DFT results

At the PBEsol on r2SCAN geometries level, Nb-for-Ti substitution in amorphous TiN (mean over sites) (remark: not checked against measurements; a learned potential made the glass; only 2 sites gave a value; sites were chosen for an easy hop of the host's atom) shows a binding energy to a neighboring Ti vacancy (positive = attractive) of 0.00 eV and a ΔQ relative to Ti self-diffusion (ΔEm − Eb, vacancy mechanism, Eb > 0 for attraction) of 0.48 eV.

At the PBEsol on r2SCAN geometries level, Ag-for-Ti substitution in amorphous Ti38B25N37 (mean over sites) (remark: not checked against measurements; a learned potential made the glass; only 2 sites gave a value; sites were chosen for an easy hop of the host's atom) shows a binding energy to a neighboring Ti vacancy (positive = attractive) of 0.28 eV.

At the DFT-r2SCAN level, Ir-for-Ti substitution in amorphous TiN (mean over sites) (remark: not checked against measurements; a learned potential made the glass; some hops don't start from their lowest state; some hops differ from the host atom's; sites were chosen for an easy hop of the host's atom) shows a binding energy to a neighboring Ti vacancy (positive = attractive) of -0.45 eV and a ΔQ relative to Ti self-diffusion (ΔEm − Eb, vacancy mechanism, Eb > 0 for attraction) of -0.36 eV.

According to DFT-r2SCAN, Si-for-Ti substitution in amorphous Ti42Si8N50 (mean over sites) (remark: not checked against measurements; a learned potential made the glass; some hops differ from the host atom's; sites were chosen for an easy hop of the host's atom) has a binding energy to a neighboring Ti vacancy (positive = attractive) of 0.28 eV.